Calculated properties

At the rSCAN level, InAlO3 [R32] (-1% biaxial strain in the (10-10) plane) shows a theoretical smallest direct gap of 3.604 eV. At the PBEsol level, a free-standing 2D crystal of ScSb3Te6 (remark: doubtful) shows an electron affinity of 4.49 eV. At the r2SCAN level, Li2SbNbO6 [R-3] (+1% uniaxial strain along [11-20]) (remark: doubtful) shows a hole mass (harmonic mean over directions) of 2.139 m_e. At the PBE level, TaNbO5 [Pmmm] (remark: doubtful: the cells may differ in a second way, such as a distortion that only some of them made, so their differences needn't come from the stated change) shows a theoretical band gap of 1.57 eV. At the PBEsol level, Ni3Fe [R-3m] (+2% isotropic strain within the (0001) plane) shows a lattice constant a of 2.510 Å, a lattice constant c of 23.91 Å, a density of 8.855 g/cm³, a mean distance to the nearest neighbour of 2.463 Å, a shortest distance from Fe to its first shell of neighbours of 2.462 Å and a longest distance from Fe to its first shell of neighbours of 2.510 Å. According to MACE-MPA-0 (machine-learned potential), ZnSiN2 [R3m] (lattice fixed to that of ZnGeN2) has a lowest optical phonon at the zone centre (negative if imaginary) of 165.2 cm⁻¹. At the PBEsol level, InGa2AlO6 [R3] shows a hole mass (harmonic mean over directions) of 1.636 m_e. At the PBE+D3(BJ) level, TiSnS2Se2 [P2/m] shows a mean distance from the Sn site to its 6 nearest neighbours of 2.664 Å. At the PBEsol level, beta-TeO3 (remark: without LO-TO splitting) shows a top optical phonon of 797 cm-1. According to Stillinger-Weber (force field), CdZn2Se3 [P3m1] has an elastic constant C44 of 24.19 GPa, a Poisson's ratio (Hill average) of 0.293, a longitudinal speed of sound in a polycrystal of 4.313 km/s, a transverse speed of sound in a polycrystal of 2.332 km/s and an elastic Debye temperature of 267.5 K. At the MACE-MPA-0 (machine-learned potential) level, IrCoSi2 [Pmn2_1] (remark: doubtful: it relaxed to a cell whose proportions differ from the given one's by over 8%) shows a volume of 13.2 Å³/atom. At the PBEsol level, NiAs-type CrSb (collinear AFM, moments changing sign from one (0001) plane to the next) shows a largest spin moment on one atom of 2.598 μB and an energy relative to the ferromagnetic start of -123.6 meV per Cr atom. Experiment gives CrSb (hexagonal, P63/mmc) an ordered moment of 2.7 μB (for Cr, neutron diffraction).